| compound | method | remark | rigid work of separation [J m⁻²] | interfacial spacing [Å] | contact work function [eV] | change in vacuum level upon adsorption of the 2D material [eV] |
|---|---|---|---|---|---|---|
| monolayer Sb$_{2}$Te$_{3}$ supported on PdTe$_{2}$ | r2SCAN+rVV10 | - | 0.309 | 3.25 | 4.80 | -0.250 |
| monolayer GeS supported on TaSe$_{2}$ | r2SCAN+rVV10 | - | 0.313 | 3.22 | 5.59 | -0.271 |
| monolayer PdSe$_{2}$ supported on TaN(110) | r2SCAN+rVV10 | the sheet didn't stay whole | 4.83 | 2.36 | 4.43 | 0.800 |
| monolayer SnS$_{2}$ supported on Tl(0001) | r2SCAN+rVV10 | - | 0.620 | 2.79 | 3.67 | 1.42 |
| monolayer MoSSe (Se side down) supported on TiSe$_{2}$ | r2SCAN+rVV10 | - | 0.285 | 3.46 | 5.52 | 0.545 |
| monolayer SnSe2 on TaC(100) | r2SCAN+rVV10 | the sheet didn't stay whole | 1.31 | 2.70 | 3.68 | 1.37 |
| monolayer PdSe2 on W(100) | r2SCAN+rVV10 | the sheet didn't stay whole | 5.90 | 1.88 | 4.19 | 0.901 |
| monolayer MoSSe (S side down) supported on In(001) | r2SCAN+rVV10 | - | 0.445 | 3.07 | 4.09 | -0.0995 |